the Re(0001)/ML WSi<sub>2</sub>N<sub>4</sub> junction was studied in r2SCAN+rVV10 with HSE06 band edges (remark: this method failed a lab check: a barrier's change between two contacts, against spectra), where its electron barrier equals 0.898 eV and its hole barrier equals 1.796 eV.
the Ti-terminated PbTiO<sub>3</sub>(100) (tetragonal perovskite type)–Pd(111) interface was studied in r2SCAN+rVV10, where its spacing equals 2.19 Å.
TaNi<sub>2</sub>(001) grown on Ag<sub>2</sub>ZnSiS<sub>4</sub>(010) was studied in r2SCAN+rVV10 (remark: this method failed a lab check: work of separation), where its work of separation equals 1.91 J/m².
the a-Ho<sub>0.6</sub>Ta<sub>0.4</sub>O<sub>1.9</sub>/GaN interface was studied in r2SCAN with hybrid band edges (remark: a learned potential made the glass; 4f levels left out), where its hole barrier equals 1.215 eV.
zinc-blende BN(110) with a Co<sub>2</sub>MnGe(111) overlayer was studied in r2SCAN+rVV10 with HSE06 band edges (remark: this method failed a lab check: a barrier's change between two metals on one substrate), where its electron barrier equals 2.96 eV and its hole barrier equals 2.83 eV.
Within r2SCAN+rVV10, the Sn(100)/ML TiS<sub>3</sub> junction is found to have a unrelaxed work of separation of 0.429 J/m², a spacing of 3.309 Å, a work function of the contact of 4.200 eV and a change of vacuum level on adding the sheet of 0.770 eV.
a PtS<sub>2</sub>/PtSe<sub>2</sub> heterobilayer was studied in r2SCAN+rVV10 with HSE06 band edges (remark: this method failed a lab check: barrier for holes), where its hole barrier from the lower sheet into the upper equals 0.989 eV.
Y<sub>2</sub>SiO<sub>5</sub>(11-1) grown on Pd(111) was studied in r2SCAN+rVV10 (remark: an idealized interface; this method failed its lab check), where its inverse interface capacitance with relaxed ions equals 0.1 m²/F and its added equivalent oxide thickness with relaxed ions equals 0.0 Å.
Within DFT-r2SCAN, PtSr on top of a-HfO<sub>2</sub> (remark: a learned potential made the glass) is found to have a work function of the parted electrode of 2.494 eV and a unrelaxed work of separation of 2.339 J/m².
Hf<sub>2</sub>S(0001) grown on V<sub>2</sub>AlC(0001) was studied in r2SCAN+rVV10, where its work of separation equals 4.41 J/m², its shortest distance across equals 2.62 Å and its contact potential equals -0.37 eV.
SrBiO<sub>3</sub>(011) with a Pd<sub>4</sub>Se(100) overlayer was studied in r2SCAN+rVV10 with HSE06 band edges (remark: this method failed a lab check: a barrier's change between two metals on one substrate), where its electron barrier equals 0.51 eV and its hole barrier equals 0.58 eV.
GaAsP (P content 62.5%)/CdMgS (Cd content 50%) (substrate: GaAs(110)) was studied in HSE06 + spin-orbit coupling, where its hole barrier from the first layer into the second equals 1.715 eV, its computed first layer's gap equals 1.691 eV and its computed second layer's gap equals 3.119 eV.
Within r2SCAN+rVV10, WSi<sub>2</sub>(001) grown on PtS(101) is found to have a shortest distance across of 2.21 Å and an interface dipole of -0.79 eV.
Within r2SCAN with HSE06 band edges, crystalline Ti3AlC4 on amorphous HfO2 with 7 O/nm² between them (remark: a learned potential made the glass; doubtful) is found to have a hole barrier of 4.129 eV.
P-6m2 MoP(0001) on P-3m1 Ge2As2Te5(0001) was studied in r2SCAN+rVV10, where its shortest distance across equals 2.44 Å and its interface dipole equals -0.12 eV.
P6/mmm HfB2(10-11) on F-43m GaSb(110) was studied in r2SCAN+rVV10, where its shortest distance across equals 2.10 Å and its interface dipole equals 0.06 eV.
crystalline AlCr on top of a-ZrO<sub>2</sub>, with 4.5 interfacial O atoms per nm² was studied in DFT-r2SCAN (remark: a learned potential made the glass), where its work function of the parted electrode equals 4.484 eV and its unrelaxed work of separation equals 3.439 J/m².
Within r2SCAN+rVV10, PtSe<sub>2</sub>(0001) grown on Xe(111) is found to have a shortest distance across of 3.93 Å and an interface dipole of 0.14 eV.
Within r2SCAN+rVV10 with HSE06 band edges, Fm-3m ScN(100) on P63mc ZnO(10-10) is found to have a valence offset (film less substrate) of 1.77 eV and a conduction offset (film less substrate) of 0.18 eV.
Within r2SCAN+rVV10, LaZn<sub>5</sub>(11-21) grown on SrCaSi(100) is found to have a shortest distance across of 2.57 Å and an interface dipole of 1.92 eV.
Si<sub>3</sub>Ge(112) [diamond structure (110)] grown on hexagonal GaN(11-20) was studied in r2SCAN+rVV10, where its work of separation equals 2.43 J/m², its shortest distance across equals 1.78 Å and its interface dipole equals 0.54 eV.
IrGa on ZnS(001) was studied in DFT-r2SCAN, where its interface energy equals 0.82 J/m².
Within r2SCAN+rVV10 with HSE06 band edges, CaZn<sub>2</sub>As<sub>2</sub>(10-11) with a Cu<sub>3</sub>Sn(001) overlayer (remark: this method failed a lab check: a barrier's change between two metals on one substrate) is found to have an electron barrier of 1.12 eV and a hole barrier of 0.10 eV.
Within r2SCAN+rVV10, Nb<sub>2</sub>Se(100) grown on SiC<sub>2</sub>N<sub>4</sub>(110) is found to have a shortest distance across of 2.06 Å and an interface dipole of 0.01 eV.